Calculated properties

P-6m2 WC(11-20) on Pbca HfO2(011) was studied in r2SCAN+rVV10, where its shortest film–substrate distance equals 1.99 Å and its interfacial dipole shift equals 1.32 eV.